Task: estimate the RPBE//r2SCAN+rVV10 result for the reaction Ga* + 3 F* + C2H6(g) → Ga vacancy + GaF2(C2H5)(g) + HF(g) at a top Ga atom (originally bonded to 3 F and 2 O) on fluorinated β-Ga2O3(010) with 11.6 F/nm² (1.37 nm² cell) (remark: r2SCAN+rVV10 missed its lab check on which materials etch; the surface is metastable, as it has a lower form).
Answer: total reaction energy per atom removed 2.76 eV

Q: What does rev-vdW-DF2//r2SCAN+rVV10 give for the etch reaction 1/2 In2O3(s) + 3 CF3COOH(g) → In(CF3COO)3(g) + 1.5 H2O(g) of bulk In2O3 crystal (space group Ia-3) (remark: only r2SCAN+rVV10 has a lab check's verdict)?
A: The total reaction energy per atom removed is 0.27 eV.

Q: What does HSE06-D3(BJ)//r2SCAN+rVV10 give for the reaction Hf* + 4 F* + 2 C2H6(g) → Hf vacancy + HfF2(C2H5)2(g) + 2 HF(g) at a top Hf atom (originally bonded to 6 F) on HfF4 (100) (1.52 nm² cell) (remark: r2SCAN+rVV10 missed its lab check on which materials etch)?
A: The total reaction energy per atom removed is 7.85 eV.

Task: estimate the r2SCAN+rVV10 result for the etch reaction GaF3(s) + 3 HCl(g) → GaCl3(g) + 3 HF(g) of bulk GaF3 (space group R-3c).
Answer: total reaction energy per atom removed 1.78 eV

Q: What does ωB97M-V//r2SCAN+rVV10 give for the reaction Zr* + 4 F* + TMEDA(g) → Zr vacancy + ZrF4(TMEDA)(g) (TMEDA = tetramethylethylenediamine) at a top Zr atom (originally bonded to 6 F) on β-phase ZrF4(100) (1.54 nm² cell) (remark: not checked against measurements)?
A: The total reaction energy per atom removed is 1.42 eV.

Q: What does RPBE//r2SCAN+rVV10 give for the reaction Ni* + 2 Cl* + SMe2(g) → Ni vacancy + NiCl2(SMe2)(g) at a top Ni atom (originally bonded to 5 Cl) on NiCl2 (10-14) (1.44 nm² cell) (remark: not checked against measurements)?
A: The total reaction energy per atom removed is 0.64 eV.

Q: What does r2SCAN+rVV10 give for the reaction Hf* + 4 F* + 4 SiCl4(g) → Hf vacancy + HfCl4(g) + 4 SiFCl3(g) at a top Hf atom (originally bonded to already come out onto the surface, 6.3 Å from its site, and has 6 F) on fluorinated (-111) surface of monoclinic HfO2 with 18.3 F atoms per nm² (in a rebuilt form of the surface, 1.31 nm² cell) (remark: this method missed its lab check on which materials etch; the surface has many rebuilt forms, and lower ones may exist; the surface is metastable, as it has a lower form)?
A: The total reaction energy per atom removed is 1.44 eV.

Task: estimate the RPBE//r2SCAN+rVV10 result for the etch reaction LaF3(s) + 2 N2H4(g) → LaF3(N2H4)2(g) of bulk LaF3 crystal (space group P-3c1) (remark: only r2SCAN+rVV10 has a lab check's verdict).
Answer: total reaction energy per atom removed 1.11 eV